DFT results

Task: estimate the r2SCAN+rVV10 result for PdPt2Bi2 (R-3m).
Answer: density 14.43 g/cm³, energy above competing phases 21 meV/atom, cohesive energy 4.58 eV/atom and states at Fermi level 0.38 per eV per atom

Task: estimate the DFT-PBEsol result for 6H-CaAlSi (P6$_3$/mmc).
Answer: density 2.44 g/cm³, energy above competing phases 5 meV/atom and states at Fermi level 0.34 per eV per atom

Q: What does DFT (r2SCAN) give for CsErZnTe$_3$ (Cmcm)?
A: The density is 5.69 g/cm³ and the energy above competing phases is -26 meV/atom.
Experimentally, CsErZnTe3 (Cmcm) has a density of 5.916 g/cm³ (orthorhombic, 153 K, calculated from X-ray cell).

Q: What does DFT (r2SCAN) give for BaAg2SiTe4 (I222)?
A: The density is 5.68 g/cm³, the energy above competing phases is 4 meV/atom and the cohesive energy is 3.33 eV/atom.

Q: What does DFT (r2SCAN) give for Sc$_2$NbN$_3$ (I4/mmm)?
A: The density is 5.65 g/cm³, the energy above competing phases is 102 meV/atom, the cohesive energy is 6.68 eV/atom and the states at Fermi level is 0.27 per eV per atom.

Q: What does DFT (r2SCAN) give for Nd$_2$PtO$_4$ (Cmce)?
A: The density is 8.89 g/cm³ and the energy above competing phases is 17 meV/atom.

Q: What does r2SCAN+rVV10 give for ordered In$_{0.25}$Ga$_{0.75}$As (P$\bar{4}$3m)?
A: The density is 5.43 g/cm³, the energy above competing phases is 20 meV/atom and the cohesive energy is 3.40 eV/atom.

Q: What does DFT (r2SCAN) give for Heusler Co$_2$FeSi?
A: The density is 7.65 g/cm³, the energy above competing phases is -44 meV/atom, the cohesive energy is 5.10 eV/atom and the states at Fermi level is 0.17 per eV per atom.

Q: What does DFT (r2SCAN) give for NiAs-type TiSb?
A: The density is 6.39 g/cm³, the energy above competing phases is -54 meV/atom, the cohesive energy is 4.18 eV/atom and the states at Fermi level is 0.77 per eV per atom.

Q: What does DFT (r2SCAN) give for Ba$_2$GeS$_4$ (Pnma)?
A: The density is 4.10 g/cm³, the energy above competing phases is 18 meV/atom and the cohesive energy is 4.52 eV/atom.
Experimentally, it has a density of 4.19 g/cm³ (orthorhombic, calculated from X-ray cell).

Task: estimate the r2SCAN+rVV10 result for NbP (I41md).
Answer: density 6.48 g/cm³, energy above competing phases -166 meV/atom, cohesive energy 6.29 eV/atom and states at Fermi level 0.05 per eV per atom
Experimentally, NbP (I41md) has a density of 6.5 g/cm³ (tetragonal, 298 K).

Q: What does r2SCAN+rVV10 give for KClF$_4$ (I4/mcm)?
A: The density is 2.58 g/cm³, the energy above competing phases is -95 meV/atom and the cohesive energy is 2.56 eV/atom.

Task: estimate the DFT (r2SCAN) result for CrZr$_{15}$O$_{32}$ (P1).
Answer: density 6.00 g/cm³, energy above competing phases 43 meV/atom and cohesive energy 7.35 eV/atom

Q: What does DFT (r2SCAN) give for LiNi$_5$Si$_3$ (P6$_3$/mcm)?
A: The density is 6.56 g/cm³, the energy above competing phases is 60 meV/atom, the cohesive energy is 4.76 eV/atom and the states at Fermi level is 0.43 per eV per atom.

Task: estimate the r2SCAN+D4 result for tetradymite (Bi$_2$Te$_2$S).
Answer: density 7.26 g/cm³ and energy above competing phases -11 meV/atom
When it is measured, the density is 7.237 g/cm³ (tetradymite, natural mineral).

Task: estimate the DFT (r2SCAN) result for FeCo4Ni7 (P4/mmm).
Answer: density 9.09 g/cm³, energy above competing phases 15 meV/atom, cohesive energy 4.72 eV/atom and states at Fermi level 0.71 per eV per atom

Q: What does DFT (r2SCAN) give for Pd5Cd2Tl (I4/mmm)?
A: The density is 11.93 g/cm³, the energy above competing phases is 6 meV/atom, the cohesive energy is 3.44 eV/atom and the states at Fermi level is 0.30 per eV per atom.

Task: estimate the DFT-PBEsol result for yttrium gallium garnet (Y$_3$Ga$_5$O$_{12}$).
Answer: density 5.82 g/cm³ and energy above competing phases -42 meV/atom
In experiments on it, the density is 5.79 g/cm³ (garnet, single crystal, 298 K).

Task: estimate the DFT (r2SCAN) result for BaV2O6 (C222).
Answer: density 3.92 g/cm³, energy above competing phases -12 meV/atom and cohesive energy 6.00 eV/atom

Q: What does r2SCAN+rVV10 give for BaGaGe (P6$_3$/mmc)?
A: The density is 5.65 g/cm³, the energy above competing phases is -10 meV/atom, the cohesive energy is 3.77 eV/atom and the states at Fermi level is 0.45 per eV per atom.

Q: What does MS2 give for BaPd4B (Pnma)?
A: The density is 9.32 g/cm³ and the states at Fermi level is 0.24 per eV per atom.

Task: estimate the DFT (r2SCAN) result for Na$_2$Sn(SO$_4$)$_2$ (R$\bar{3}$m).
Answer: density 3.73 g/cm³, energy above competing phases 61 meV/atom and cohesive energy 4.33 eV/atom

Task: estimate the DFT (r2SCAN) result for Nb$_9$Mn$_2$Ge$_8$ (Pnma).
Answer: density 8.13 g/cm³, energy above competing phases 44 meV/atom, cohesive energy 5.45 eV/atom and states at Fermi level 0.44 per eV per atom

Task: estimate the DFT (r2SCAN) result for Zr$_3$O (P6$_3$22) (nonmagnetic calculation).
Answer: density 6.69 g/cm³, cohesive energy 6.49 eV/atom and states at Fermi level 0.686 per eV per atom